At the GGA-PBEsol level, a mercury atom occupying an indium lattice site (site 2 of 3) in In2Pt3 [P6_3/mmc] (1/16 substitution) shows a mean density of states in a window of roughly ±0.4 eV centred on E_F of 0.284 states/eV per atom. At the rVV10 level, N substituting for Se (site 5 of 7) in W3ReSSe7 [Pm] (14.3% N) shows a mean density of states in a window of roughly ±0.4 eV centred on E_F of 0.173 states/eV per atom, a M_tot per cell of 0.000 μB and a highest spin magnetic moment among all atomic sites of 0.000 μB.